Simulation summary

Formula, System, Theory, Remark, Result
Ru(chd)(CO) adsorbed on Al/Ru-terminated RuAl(110), "chd: 1,3-cyclohexadiene", rev-vdW-DF2, -, net Bader charge on the adsorbate -1.00 e; work function change on adsorption (one adsorbate per 1.01 nm²) -0.71 eV; highest harmonic wavenumber of the adsorbate 3094 cm-1
Ru(CH2CHCHCH2)(PhEt) adsorbed on Ru(0001) precovered with 7.5 CO per nm², "1.59 nm² cell, PhEt: ethylbenzene", rev-vdW-DF2, "an adsorbate's ring lies on the surface, and has nearly left its metal; an adsorbed state may be short-lived", net Bader charge on the adsorbate 0.25 e; work function change on adsorption -1.01 eV; highest harmonic wavenumber of the adsorbate 3157 cm-1
SiH₂I₂ on the fluorinated (111) surface of bixbyite Y₂O₃ carrying 3.1 bridging F atoms per nm², "molecular adsorption, coverage 0.52 nm⁻²", r2SCAN+rVV10, "at best metastable, as a reacted form is lower in r2SCAN+rVV10", net Bader charge on the adsorbate 0.01 e; vacuum level shift on adsorption 0.77 eV
WF₆ adsorbate on bixbyite In₂O₃(111) bearing 10.1 F per nm² from fluorination, "molecular adsorption, coverage 0.56 nm⁻²", r2SCAN+rVV10, one of several forms of this termination; a bond of the surface opens, net Bader charge on the adsorbate -0.12 e; vacuum level shift on adsorption 0.00 eV
adsorbed SiHCl₃ on Si-terminated TaSi₂(101̄2) carrying 7.9 pre-adsorbed Br per nm², slab cell with a surface area of 1.53 nm², rev-vdW-DF2, the surface itself rearranges; the layer has a lower arrangement that the search missed; may include a further rebuilding of the surface, net Bader charge on the adsorbate 0.00 e; work function change on adsorption -0.22 eV; highest harmonic wavenumber of the adsorbate 2238 cm-1
"acetylacetone (enol) adsorbed on AlN(0001), with three F for every four top Al atoms", "molecular adsorption, coverage 1.00 nm⁻²", r2SCAN+rVV10, the slab has an unscreened polarization field; a bond of the surface opens, net Bader charge on the adsorbate 0.02 e; vacuum level shift on adsorption -0.65 eV
"EtSH adsorbed on hydroxylated monoclinic ZrO2(-111), with 2.3 terminal OH, 2.3 bridging OH and 2.3 H2O per nm²", "coverage 0.75 per nm², intact", r2SCAN+rVV10, -, net Bader charge on the adsorbate 0.07 e; vacuum level shift on adsorption -0.34 eV
CO₂ adsorbate on a clean InP(110) substrate, "molecular adsorption, coverage 0.68 nm⁻²", r2SCAN+rVV10, -, net Bader charge on the adsorbate -0.05 e; vacuum level shift on adsorption -0.11 eV
adsorbed TaF₄ on Al-terminated Al₃Ta(110) carrying 2.9 pre-adsorbed I per nm², slab cell with a surface area of 1.4 nm², rev-vdW-DF2, -, net Bader charge on the adsorbate -1.78 e; work function change on adsorption -0.06 eV; highest harmonic wavenumber of the adsorbate 472 cm-1
NMe3 adsorbed on bare monoclinic HfO2(-111), "molecular adsorption, coverage 0.76 nm⁻²", r2SCAN+rVV10, -, net Bader charge on the adsorbate 0.06 e; vacuum level shift on adsorption -0.74 eV
atomic Ni adsorbed on Si-terminated NiSi2(111) precovered with 5.2 Cl per nm², 1.15 nm² cell, rev-vdW-DF2, -, net Bader charge on the adsorbate -0.26 e; work function change on adsorption -0.04 eV; highest harmonic wavenumber of the adsorbate 218 cm-1
"AlMe2(OiPr) adsorbed on bare TiN(111), ending in Ti", "molecular adsorption, coverage 1.08 nm⁻²", r2SCAN+rVV10, "the program warned about an electronic state; the slab's magnetism is unchecked; the slab's magnetism is probably much exaggerated; at best metastable, as a reacted form is lower in r2SCAN+rVV10", net Bader charge on the adsorbate -1.99 e; work function change on adsorption -0.35 eV; magnitude of the adsorbate's Hirshfeld spin moment 0.14 μB
Ni(CH3C(CH2)CH3)(tmeda)Cl adsorbed on Al-terminated Ni2Al3(10-11), tmeda: tetramethylethylenediamine, rev-vdW-DF2, "a pose with a barely broken bond is lower; some starts fell apart, so it may be short-lived", net Bader charge on the adsorbate -0.38 e; work function change on adsorption (one adsorbate per 1.93 nm²) -0.80 eV; highest harmonic wavenumber of the adsorbate 3048 cm-1
Ta(NH)I₃ adsorbed on the N termination of epsilon-TaN(101̄1), -, rev-vdW-DF2, "a pose with a barely broken bond is lower; some starts fell apart, so it may be short-lived", net Bader charge on the adsorbate -0.52 e; work function change on adsorption (one adsorbate per 1.12 nm²) 0.41 eV; highest harmonic wavenumber of the adsorbate 3375 cm-1
Ni(CH3N(CH3)CH2CHN(CH3)CH3) adsorbed on Ni/Si-terminated NiSi(010) (axes b < a < c), -, rev-vdW-DF2, -, net Bader charge on the adsorbate -0.76 e; work function change on adsorption (one adsorbate per 1.16 nm²) -1.72 eV
SiH₂ adsorbed on Si-terminated IrSi(011) (axes b < a < c) carrying 10.2 preadsorbed F per nm², slab cell with a surface area of 1.57 nm², rev-vdW-DF2, the surface itself rearranges; the layer rearranges into a lower form than its reference; the layer has a lower arrangement that the search missed; the search may have missed a lower arrangement of the layer; may include a further rebuilding of the surface, net Bader charge on the adsorbate 0.89 e; work function change on adsorption -0.18 eV; highest harmonic wavenumber of the adsorbate 2193 cm-1
"SiH2(NEt2)2 adsorbed on Ge(100)-(2×1), with one OH and one H on each dimer, and every OH on the same side of the row", "molecular adsorption, coverage 0.39 nm⁻²", r2SCAN+rVV10, "at best metastable, as a reacted form is lower in r2SCAN+rVV10", net Bader charge on the adsorbate 0.06 e; vacuum level shift on adsorption -0.30 eV
O₃ on the (211) surface of rhodium precovered with 2.8 CH₂CHCH₂ species per nm², slab cell with a surface area of 1.07 nm², rev-vdW-DF2, an adsorbed state may be short-lived; it may split as it lands, net Bader charge on the adsorbate -0.89 e; work function change on adsorption 0.28 eV; highest harmonic wavenumber of the adsorbate 769 cm-1
H₂ adsorbed on the MeCp-precovered Ir(211) surface (2.2 MeCp/nm²), slab cell with a surface area of 1.82 nm², rev-vdW-DF2, it may split as it lands, net Bader charge on the adsorbate -0.02 e; work function change on adsorption 0.00 eV; highest harmonic wavenumber of the adsorbate 4198 cm-1
SiCl adsorbed on Si-terminated Mo3Si(110) precovered with 14.8 F per nm², 1.35 nm² cell, rev-vdW-DF2, "the surface itself rearranges; the layer rearranges into a higher form than its reference, and a lower one may exist; the layer has a lower arrangement that the search missed; may include a further rebuilding of the surface", net Bader charge on the adsorbate 0.14 e; work function change on adsorption -0.21 eV; highest harmonic wavenumber of the adsorbate 613 cm-1
Ti(N(CH3)2)2Cl2 adsorbed on Si-terminated C54-TiSi2(111) precovered with 3.7 N(CH3)2 per nm², 1.36 nm² cell, rev-vdW-DF2, -, net Bader charge on the adsorbate -0.10 e; work function change on adsorption -0.25 eV; highest harmonic wavenumber of the adsorbate 3035 cm-1
atomic H adsorbed on Al-terminated θ-CuAl2(001) precovered with 6.8 I per nm², 1.46 nm² cell, rev-vdW-DF2, the surface itself rearranges, net Bader charge on the adsorbate -0.90 e; work function change on adsorption -0.05 eV; highest harmonic wavenumber of the adsorbate 1145 cm-1
"Si₃H₈ on the Si-terminated RhSi(011) surface (MnP type, axes b < a < c) with a precoverage of 8.8 Cl per nm²", slab cell with a surface area of 1.58 nm², rev-vdW-DF2, -, net Bader charge on the adsorbate 0.42 e; work function change on adsorption -0.39 eV; highest harmonic wavenumber of the adsorbate 2183 cm-1
C₂H₆ adsorbate on a clean GaAs(110) substrate, "molecular adsorption, coverage 0.74 nm⁻²", r2SCAN+rVV10, -, net Bader charge on the adsorbate -0.02 e; vacuum level shift on adsorption -0.16 eV